We ran RPBE on the (0001) RuIr surface (space group P-6m2) (remark: on the Ru side of (0001), next to Ru) and found that its ΔE‡(N2* dissociation, RPBE) is 1.88 eV, its RPBE activation energy for N2 dissociation from the gas phase is 1.50 eV, its E_ads(dissociated N2, adjacent fragments, RPBE) is 0.44 eV and its ETS for N2 dissociation in RPBE is 1.5 eV.
When AgBi15Ge16Te48 (space group C2) is calculated with r2SCAN+rVV10, the formation energy is -0.2 eV per atom.
When Ag2InGaTe2Se2 (space group C2) is calculated with r2SCAN, the net magnetization is 0.0 Bohr magnetons per atom.
When HoTaO4 (space group P2/c) is calculated with HSE06 (remark: 4f levels left out), the computed minimum direct band gap is 6.12 eV.
We ran r2SCAN+rVV10 on Rb2TiO3 (space group Cmce) (non-spin-polarized) and found that its V/N is 19 Å^3/atom.
We ran r2SCAN on ScTi2N (space group Cmmm) and found that its formation energy is -1.0 eV per atom.
When MoBe8Ge4Si3P16 (space group I-4) is calculated with r2SCAN, the formation energy is -0.3 eV per atom.
We ran the study of a defect (r2SCAN+rVV10, against HSE06's band edges) on a germanium-for-antimony substitution in CuAu-ordered In0.5Ga0.5Sb (space group P-4m2) and found that its energy of formation of the defect with the Fermi energy at the gap centre, in the growth limit that favours it is 0.19 eV.
When the (01-12) InSbSe surface (space group P-3m1) is calculated with r2SCAN (remark: perhaps lowered by a distortion), the surface energy γ is 0.3 J/m^2.
We ran r2SCAN, against HSE06's band edges on a zinc interstitial in wurtzstannite Cu2HgGeS4 and found that its donor depth below Ec is 0.37 eV and its ionisation energy of the defect's deepest level with respect to the closer band edge is 0.37 eV.
We ran r2SCAN on a neutral O vacancy in LaPdO3 (space group Pnma) and found that its change in net magnetic moment per vacancy is 0.00 μ_B.
When the (110) ScPtCu2 surface (space group I4/mmm) is calculated with r2SCAN, the surface energy γ is 1.7 J/m^2.
We ran HSE06 on Cu2ZnSnS4 (space group Pmn21) and found that its valence-band Nv*K* at the HSE06 level is 1.4, its smallest eigenvalue of the HSE06 hole effective mass tensor is 0.44 mₑ, its largest eigenvalue of the HSE06 hole effective mass tensor is 2.27 mₑ, its HSE06 minimum direct VB1–VB2 splitting near the VBM is 0.07 eV, its assured hole complexity factor calculated with the HSE06 hybrid functional is 1.4 and its assured hole DOS mass mdh calculated with the HSE06 hybrid functional is 1.11 mₑ.
When the (0001) Y2Rh3Ge surface (space group R-3m) is calculated with r2SCAN, the work function Φ is 3.0 eV.
When SnGeO4 (space group Cmmm) is calculated with G0W0 with the Wannier-Mott model (from r2SCAN) (remark: with the binding by the Wannier-Mott model), the computed optical gap E_opt from G_0W_0 plus the Bethe-Salpeter equation is 3.30 eV and the lowest direct exciton energy (G0W0+BSE) is 3.30 eV.
We ran PBEsol on ScPt8 (space group I4/mmm) and found that its K0 is 260 GPa.
We ran r2SCAN on Hf2Ti2N3 (space group C2/m) and found that its net magnetization is 0.0 Bohr magnetons per atom.
We ran r2SCANh on HgZn11Mo12O48 (space group C2) and found that its bandgap calculated with spin–orbit coupling (SOC) is 3.17 eV, its theoretical density is 5.95 g/cm3 and its signed distance to the hull of all other phases (positive above) is 12 meV per atom.
When interstitial Mg in ZrSe2 (space group P-3m1) is calculated with a hydrogen-like model (on r2SCAN+rVV10's band mass) (remark: a hydrogen-like estimate), the donor depth below Ec is 0.01 eV and the ionisation energy of the defect's deepest level with respect to the closer band edge is 0.03 eV.
We ran r2SCAN on the (210) B20 PtAl surface and found that its surface energy γ is 1.9 J/m^2.
When perovskite NaZnF3 is calculated with DD-r2SCANH with spin-orbit coupling, the minimum direct energy gap less the fundamental gap with the dielectric-dependent hybrid DD-r²SCANH is 0.00 eV.
When a zinc interstitial in BiSbTe3 (space group P2/m) is calculated with the study of a defect (r2SCAN+rVV10, against HSE06's band edges), the energy of formation of the defect with the Fermi energy at the gap centre, in the growth limit that favours it is 1.15 eV and the interstitial formation energy at mid-gap (elemental reference) is 0.30 eV.
When Pd3Bi2P (space group Cmc21) is calculated with r2SCAN, the V/N is 20 Å^3/atom.
We ran r2SCAN+U on the (211) tetragonal CuCr2O4 surface (space group I41/amd) (remark: may be polar) and found that its surface energy γ is 1.6 J/m^2.
We ran r2SCAN on AgAl7W12O48 (space group P1) and found that its formation energy is -2.5 eV per atom.
We ran r2SCAN on CaV2O6 (space group C2/m) and found that its STH level depth is 1.40 eV and its hole self-trapping energy is 0.501 eV.
When the neutral carbon vacancy in ZrNbC2 (space group R-3m) (carbon chemical potential at its upper limit) is calculated with r2SCAN, the E_form is 0.7 eV.
We ran r2SCAN on the (105) TaV2W2Si10 surface (space group I4/mmm) and found that its work function Φ is 5.0 eV.
When BaLaAuS3 (space group Pnma) is calculated with r2SCAN, the formation energy is -1.8 eV per atom.
We ran r2SCAN+rVV10 on the (100) Cs5P2I2 surface (space group Cmce) and found that its ionization potential is 3.1 eV.
When Ca7Mg24CrO32 (space group C2/m) is calculated with r2SCAN0, the formation energy is -2.9 eV per atom.
We ran r2SCAN+rVV10 on the (111) alpha-As4S4 surface and found that its surface energy γ is 0.2 J/m^2.